Calculations on a C atom (in C2H6Al; bonded to 3 H and Al; one of 2 alike) of the adsorbed product of the step AlMe3 → AlMe2* + Me* on bare MgO(100) (coverage 0.71 per nm²) with HSE06 ΔSCF on r2SCAN+rVV10 geometries (remark: its lab check passed, but had no case like this; the product may have lower forms) yield an EB(C 1s) (adsorbate-free surface E_vac = 0, calibrated to one experimental line) of 287.59 eV.
With HSE06+D3(BJ)//r2SCAN+rVV10, we obtain for one adsorbed N atom on the bare (110) surface of GaAs (remark: not checked against measurements; the adatom is metastable, as it's lower once it enters or rearranges the surface) an energy change on adsorbing an isolated atom on the surface (negative if bound) of -2.576 eV.
Calculations on the band of the O-H stretch of OH bonded to Mg and Si (one mode per cell) at the reacting site after the step Mg-O-H* + HfCl4 → Mg-O-HfCl3* + HCl (earlier: MgCp2 binds at O-H and loses Cp as CpH, then H2O replaces the grafted group's Cp with OH, releasing CpH) on hydroxylated α-cristobalite SiO2(101) (single silanols, 4.9 OH/nm²) (cell area 1.6 nm²) with rev-vdW-DF2 (remark: the product may have lower forms) yield a mean bond distance of the stretching bonds of 0.978 Å.
With transition-state theory on rev-vdW-DF2//r2SCAN+rVV10, we obtain for the reaction O-H* + Sn(OMe)4 → O-Sn(OMe)3* + MeOH (first ligand exchange) on hydroxylated beta-Ga2O3 (010) surface with 5.8 terminal and 5.8 bridging OH groups per square nanometre (1.37 nm² surface cell) (remark: r2SCAN+rVV10 missed its lab check on barriers; a higher saddle may lie on the way; other bonds change too; the products lie above the transition state) a log10 of the rate constant in s⁻¹ from the adsorbed state at 100 °C of -2.7, a log10 of the rate constant in s⁻¹ from the adsorbed state at 200 °C of 0.7, a log10 of the rate constant in s⁻¹ from the adsorbed state at 300 °C of 2.9 and a log10 of the rate constant in s⁻¹ from the adsorbed state at 400 °C of 4.4.
Calculations on an O vacancy with added N near the interface of amorphous ZrO2 on amorphous Al2O3 (0.1 Å into the amorphous Al2O3 from interface 1) with HISS (remark: one site in one model; the defect moves or rebonds away from this site; an unsure charge correction; its depth differs with its charge; the same calculation in HSE06 missed its lab check) yield a (+5/+1) charge transition level above the VBM of amorphous ZrO2 of 2.41 eV.
With DD-r2SCAN, we obtain for a nitrogen–nitrogen defect pair (N(O)–N(O)) in hafnium oxide (HfO2) in Pca2_1 (lowest formation energy configuration for each q) (remark: the supercell may bias an open shell's anisotropy; not checked against measurements) a gradient of formation energy against tensile biaxial strain, (001) plane, charge +3, p-type limit (EF at VBM) of -256 meV/% and a strain derivative of the defect formation energy under uniaxial tension along [100], charge state +3, Fermi level at the VBM of -133 meV/%.
Calculations on an ordered substitutional alloy with Mg occupying 1/8 of the Ga sites in gallium nitride (GaN) in P6_3mc (wurtzite phase, neutral Ga7MgN8 cell with P3m1 symmetry, under uniaxial tensile stress in the [0001] direction) with r²SCAN (remark: run without spin, though a magnetic state lies lower at the highest stress) yield a smallest gallium–nitrogen separation at maximum stress between atoms that were neighbours at zero strain of 1.94 Å, a largest separation of initially neighbouring gallium and nitrogen atoms at the highest stress reached of 2.32 Å, a smallest magnesium–nitrogen separation at maximum stress between atoms that were neighbours at zero strain of 2.09 Å and a largest separation of initially neighbouring magnesium and nitrogen atoms at the highest stress reached of 2.23 Å.
Calculations on an ordered monolayer of the carboxylic acid C12H25NO2 (R-COOH → RCOO* + ½ H2, R = 11-aminoundecyl) on pristine Co(0001) (coverage 5.44 molecules nm⁻², 2 per surface cell) with rev-vdW-DF2 (remark: this kind of calculation missed its lab check; such tilts were far too large) yield a mean chain tilt from the substrate normal of 24 °.
Calculations on an O atom (bonded to 4 In; 2.82 Å from the defect) at an O vacancy holding one H (charge -1; as H on metal; the missing O was bonded to 4 In; nearest metals In at 1.7 Å, In at 1.9 Å, In at 2.6 Å, In at 2.6 Å and In at 4.0 Å) in amorphous In-Ga-Zn oxide (In:Ga:Zn = 10:1:1) with r²SCAN (remark: not checked against measurements; a learned potential made the glass; it may ionize in a larger cell; metals trap two of the electrons, and in HSE06 such forms are almost never as stable as charge +1; without the cell's charged background, about 0.2 eV higher per unit of positive charge; with the core hole its sign may differ) yield an initial-state O 1s core-level shift (CLS) from the mean O binding energy in the defect-free film of 0.06 eV and an initial-state oxygen 1s core-electron binding energy minus that of the same atom without the defect of -0.18 eV.
With HSE06 + transition-state theory with a kT/h prefactor, we obtain for a regular Al-O bond near the interface of Al2SiO5-covered GaN(0001) (1.4 Å into the amorphous Al2SiO5 from interface 1, the Ga face, (0001), of GaN against Al2SiO5, total charge 0, reaction: among the atoms of Al-O + HF, a step that breaks O-H, O-Al, O-Al, Al-F, Al-O and Al-F and forms O-H, Al-O, Al-F and Al-O) (remark: one path at one site in one model; a more direct path may be much lower; an end point may not be fully relaxed; more than one step, with one saddle converged; not checked against measurements) a common logarithm of the forward rate coefficient in s⁻¹, with zero-point correction, at 125 °C of 0.8 and a common logarithm of the forward rate coefficient in s⁻¹, with zero-point correction, at 400 °C of 6.0.
With r²SCAN, we obtain for a Zn atom (bonded to 4 O at 1.96 to 2.04 Å) in amorphous 2:1:3 indium-gallium-zinc oxide (defect-free, melt-quenched sample 4) (remark: such values missed their lab check; a learned potential made the glass) a ⁶⁷Zn NMR quadrupolar coupling parameter C_Q of 16.5 MHz and an asymmetry ηQ of the quadrupole coupling tensor of 0.23.
Calculations on the reaction La-O + HF → La-F + H-O of one molecule with one La-O bond in vitreous La2Hf2O7 (a single bond of length 2.43 Å selected for low TS energy, target La bound to 5 O, departing O bound to 1 Hf plus 2 La at 118° and 129° from the bond) with r2SCAN on r2SCAN+rVV10 geometries (remark: the same calculation in r2SCAN+rVV10 missed its lab check on reaction energies; a learned potential made the glass; other bonds change too; the search is unsure in glasses with a metal; the molecule falls apart with no barrier; the attacked bond doesn't fully break) yield an energy change on reaction, starting from the free gas and the gas-free glass (negative when favoured) of -1.73 eV.